Calculated properties

bare Mo(110) versus amorphous Ta2O5 with 4.7 OH per nm², initial uptake of MoCl5 with no inhibitor, precursor at 10 Pa | transition-state theory on optB88-vdW//r2SCAN+rVV10 (no better than guessing on published processes) (remark: r2SCAN+rVV10 missed its lab check on sticking probabilities; first steps on ideal surfaces, not a film's selectivity; one patch of a glass that a learned potential made; the slab has a lower form; this approach missed its lab check on selectivity; uptake on Mo(110) may be too high; uptake on Ta2O5 may be too high) | base-10 logarithm of the uptake rate on Mo(110) relative to Ta2O5 at 250 °C 0.0 | base-10 logarithm of the uptake rate on Mo(110) relative to Ta2O5 at 400 °C 0.0 | base-10 logarithm of the uptake rate on Mo(110) relative to Ta2O5 at 550 °C 0.0